{"compound": "Ba4PtCd3 intermetallic", "space_group": "Im-3m", "method": "r2SCAN+rVV10", "energy width of the hyperbolic regime [eV]": 0.00, "C* value in CIELAB colour space": 11, "CIE L*": 72, "CIELAB a*": -10, "CIELAB b*": -5, "minimum ħω_p over polarizations [eV]": 4.25}
{"compound": "calcium copper phosphide (CaCuP)", "space_group": "P6_3/mmc", "method": "r2SCAN+rVV10", "energy width of the hyperbolic regime [eV]": 0.00, "C* value in CIELAB colour space": 1, "CIE L*": 75, "CIELAB a*": 1, "CIELAB b*": 0.00, "total solar absorptance of a smooth, flat surface [%]": 60}
{"compound": "LiCaAl", "space_group": "Pnma", "method": "DFT-r2SCAN", "energy width of the hyperbolic regime [eV]": 0.00, "C* value in CIELAB colour space": 4, "CIE L*": 84, "CIELAB a*": -4, "CIELAB b*": 0.00, "minimum ħω_p over polarizations [eV]": 1.87}
{"compound": "CsZnSbTe3", "space_group": "Cmcm", "method": "r2SCAN+rVV10", "energy width of the hyperbolic regime [eV]": 0.00, "C* value in CIELAB colour space": 6, "CIE L*": 72, "CIELAB a*": -4, "CIELAB b*": 5, "total solar absorptance of a smooth, flat surface [%]": 60}
{"compound": "UTc3C", "space_group": "Pm-3m", "method": "DFT-r2SCAN", "energy width of the hyperbolic regime [eV]": 0.00, "C* value in CIELAB colour space": 3, "CIE L*": 83, "CIELAB a*": -2, "CIELAB b*": 2, "minimum ħω_p over polarizations [eV]": 4.52}
{"compound": "BaSn3 intermetallic", "space_group": "P6_3/mmc", "method": "r2SCAN+rVV10", "energy width of the hyperbolic regime [eV]": 0.43, "C* value in CIELAB colour space": 4, "CIE L*": 81, "CIELAB a*": 4, "CIELAB b*": -1, "minimum ħω_p over polarizations [eV]": 2.77}
{"compound": "ScPtZn intermetallic", "space_group": "Pnma", "method": "r2SCAN+rVV10", "energy width of the hyperbolic regime [eV]": 0.00, "C* value in CIELAB colour space": 4, "CIE L*": 79, "CIELAB a*": -1, "CIELAB b*": 4, "minimum ħω_p over polarizations [eV]": 2.70}
{"compound": "CaMg4Pd", "space_group": "Cmcm", "method": "DFT-r2SCAN", "energy width of the hyperbolic regime [eV]": 0.00, "C* value in CIELAB colour space": 4, "CIE L*": 92, "CIELAB a*": 1, "CIELAB b*": 4, "minimum ħω_p over polarizations [eV]": 5.07}
{"compound": "YGa intermetallic", "space_group": "Cmcm", "method": "r2SCAN+rVV10", "energy width of the hyperbolic regime [eV]": 0.00, "C* value in CIELAB colour space": 7, "CIE L*": 72, "CIELAB a*": 0.00, "CIELAB b*": 7, "minimum ħω_p over polarizations [eV]": 2.63}
{"compound": "BaGaSn intermetallic", "space_group": "P3m1", "method": "r2SCAN+rVV10", "energy width of the hyperbolic regime [eV]": 0.00, "C* value in CIELAB colour space": 11, "CIE L*": 70, "CIELAB a*": 11, "CIELAB b*": 0.00, "minimum ħω_p over polarizations [eV]": 3.03}
{"compound": "Ca2Mg3Ag intermetallic", "space_group": "P6_3/mmc", "method": "DFT-r2SCAN", "energy width of the hyperbolic regime [eV]": 0.00, "C* value in CIELAB colour space": 11, "CIE L*": 92, "CIELAB a*": -3, "CIELAB b*": 11, "minimum ħω_p over polarizations [eV]": 4.47}
{"compound": "Pd6SbTe2", "space_group": "I4mm", "method": "DFT-r2SCAN", "energy width of the hyperbolic regime [eV]": 0.00, "C* value in CIELAB colour space": 11, "CIE L*": 81, "CIELAB a*": 0.00, "CIELAB b*": 11, "minimum ħω_p over polarizations [eV]": 1.58}
{"compound": "Nb2Sn intermetallic", "space_group": "I4/mmm", "method": "DFT-r2SCAN", "energy width of the hyperbolic regime [eV]": 0.00, "C* value in CIELAB colour space": 3, "CIE L*": 78, "CIELAB a*": 0.00, "CIELAB b*": 3, "minimum ħω_p over polarizations [eV]": 3.80}
{"compound": "1T-VS2", "method": "DFT-r2SCAN", "energy width of the hyperbolic regime [eV]": 0.00, "C* value in CIELAB colour space": 16, "CIE L*": 71, "CIELAB a*": -6, "CIELAB b*": 15, "total solar absorptance of a smooth, flat surface [%]": 59}
{"compound": "yttrium osmium boride (Y3Os8B6)", "space_group": "Fmmm", "method": "r2SCAN+rVV10", "energy width of the hyperbolic regime [eV]": 0.00, "C* value in CIELAB colour space": 11, "CIE L*": 78, "CIELAB a*": 3, "CIELAB b*": 11, "minimum ħω_p over polarizations [eV]": 2.73}
{"compound": "titanium palladium antimonide (TiPdSb)", "space_group": "F-43m", "method": "DFT-r2SCAN", "energy width of the hyperbolic regime [eV]": 0.12, "C* value in CIELAB colour space": 3, "CIE L*": 73, "CIELAB a*": 0.00, "CIELAB b*": -3, "minimum ħω_p over polarizations [eV]": 1.13}
{"compound": "calcium rhodium silicide (CaRhSi)", "space_group": "Pnma", "method": "DFT-r2SCAN", "energy width of the hyperbolic regime [eV]": 0.00, "C* value in CIELAB colour space": 8, "CIE L*": 73, "CIELAB a*": 5, "CIELAB b*": 7, "minimum ħω_p over polarizations [eV]": 2.70}
{"compound": "Li5Hg2Bi5 intermetallic", "space_group": "P4/mmm", "method": "r2SCAN+rVV10", "energy width of the hyperbolic regime [eV]": 0.00, "C* value in CIELAB colour space": 2, "CIE L*": 85, "CIELAB a*": 1, "CIELAB b*": 2, "minimum ħω_p over polarizations [eV]": 2.85}
{"compound": "niobium nitride (Nb4N5)", "space_group": "I4/m", "method": "DFT-r2SCAN", "energy width of the hyperbolic regime [eV]": 0.69, "C* value in CIELAB colour space": 20, "CIE L*": 82, "CIELAB a*": -1, "CIELAB b*": 20, "minimum ħω_p over polarizations [eV]": 2.90}
{"compound": "Ti2AlN", "space_group": "P63/mmc", "method": "DFT-r2SCAN", "energy width of the hyperbolic regime [eV]": 0.00, "C* value in CIELAB colour space": 6, "CIE L*": 74, "CIELAB a*": -3, "CIELAB b*": -5, "minimum ħω_p over polarizations [eV]": 3.43}
{"compound": "Na2CaRhSi", "space_group": "P4/nmm", "method": "DFT-r2SCAN", "energy width of the hyperbolic regime [eV]": 0.00, "C* value in CIELAB colour space": 9, "CIE L*": 79, "CIELAB a*": -2, "CIELAB b*": 9, "minimum ħω_p over polarizations [eV]": 2.96}
{"compound": "bismuth platinum sulfide (BiPtS)", "space_group": "Imma", "method": "DFT-r2SCAN", "energy width of the hyperbolic regime [eV]": 0.00, "C* value in CIELAB colour space": 3, "CIE L*": 76, "CIELAB a*": 3, "CIELAB b*": 1, "minimum ħω_p over polarizations [eV]": 4.99}
{"compound": "sodium strontium bismuth iodide (NaSr3Bi4I2)", "space_group": "I4/mmm", "method": "DFT-r2SCAN", "energy width of the hyperbolic regime [eV]": 2.30, "C* value in CIELAB colour space": 26, "CIE L*": 81, "CIELAB a*": -1, "CIELAB b*": 26, "minimum ħω_p over polarizations [eV]": 0.36}
{"compound": "strontium nickel silicide (SrNi2Si2)", "space_group": "I4/mmm", "method": "DFT-r2SCAN", "energy width of the hyperbolic regime [eV]": 0.00, "C* value in CIELAB colour space": 4, "CIE L*": 68, "CIELAB a*": -1, "CIELAB b*": -3, "minimum ħω_p over polarizations [eV]": 4.94}
{"compound": "YPd2In intermetallic", "space_group": "P6_3/mmc", "method": "DFT-r2SCAN", "energy width of the hyperbolic regime [eV]": 0.00, "C* value in CIELAB colour space": 13, "CIE L*": 71, "CIELAB a*": 11, "CIELAB b*": 5, "minimum ħω_p over polarizations [eV]": 4.33}
{"compound": "YPt2In intermetallic", "space_group": "Fm-3m", "method": "DFT-r2SCAN", "energy width of the hyperbolic regime [eV]": 0.00, "C* value in CIELAB colour space": 40, "CIE L*": 84, "CIELAB a*": 2, "CIELAB b*": 40, "minimum ħω_p over polarizations [eV]": 6.67}
{"compound": "silver mercury platinum selenide (AgHg2Pt3Se6)", "space_group": "P-3m1", "method": "DFT-r2SCAN", "energy width of the hyperbolic regime [eV]": 0.28, "C* value in CIELAB colour space": 5, "CIE L*": 75, "CIELAB a*": -4, "CIELAB b*": 1, "minimum ħω_p over polarizations [eV]": 2.11}
{"compound": "yttrium tantalum boride (YTaB4)", "space_group": "Cmmm", "method": "DFT-r2SCAN", "energy width of the hyperbolic regime [eV]": 0.00, "C* value in CIELAB colour space": 2, "CIE L*": 72, "CIELAB a*": -2, "CIELAB b*": 0.00, "minimum ħω_p over polarizations [eV]": 2.32}
{"compound": "radium germanide (Ra2Ge)", "space_group": "Fm-3m", "method": "DFT-r2SCAN", "energy width of the hyperbolic regime [eV]": 0.00, "C* value in CIELAB colour space": 8, "CIE L*": 71, "CIELAB a*": 3, "CIELAB b*": -8, "total solar absorptance of a smooth, flat surface [%]": 60}
{"compound": "Nb2PdAl3 intermetallic", "space_group": "P6_3/mmc", "method": "r2SCAN+rVV10", "energy width of the hyperbolic regime [eV]": 0.00, "C* value in CIELAB colour space": 2, "CIE L*": 78, "CIELAB a*": -1, "CIELAB b*": 2, "minimum ħω_p over polarizations [eV]": 2.19}
{"compound": "PdGaAl intermetallic", "space_group": "F-43m", "method": "DFT-r2SCAN", "energy width of the hyperbolic regime [eV]": 0.00, "C* value in CIELAB colour space": 38, "CIE L*": 90, "CIELAB a*": -3, "CIELAB b*": 38, "minimum ħω_p over polarizations [eV]": 8.71}
{"compound": "Ta22Cd5C22", "space_group": "I4/mmm", "method": "DFT-r2SCAN", "energy width of the hyperbolic regime [eV]": 0.00, "C* value in CIELAB colour space": 16, "CIE L*": 87, "CIELAB a*": -3, "CIELAB b*": 16, "minimum ħω_p over polarizations [eV]": 2.57}